First-principles data

[ωB97M-V//ωB97X-D3(BJ)] Ge(SiH₃)₄⁻(g) → Ge(SiH₃)₃(g) + SiH₃⁻(g) (remark: not checked against measurements): energy of dissociation at 0 K = 1.75 eV
[optB88-vdW//rev-vdW-DF2] CHNH on Ni(111) (remark: the same calculation in rev-vdW-DF2 missed its lab check): formation energy w.r.t. CH₄(g) + NH₃(g) + H₂(g) = 1.23 eV
[optB88-vdW//r2SCAN+rVV10] bare TiN(100), bis(tert-butylimido)bis(dimethylamido)molybdenum adsorbed on a full inhibitor layer of butanal (bound by butanal → C4H7O* + ½ H2; 5.6 per nm²), less one molecule per cell,, 1.78 nm² cell (remark: not checked against measurements): adsorption energy of the intact molecule, negative when bound = -1.08 eV
[r2SCAN-D4//ωB97X-D3(BJ)] reactant complex of the gas-phase ligand exchange MoH2Cp2 + AlH3 → MoH3Cp + AlH2Cp, singlet state (remark: not checked against measurements): enthalpy at 298 K with respect to the infinitely separated reactants = -96.7 kJ/mol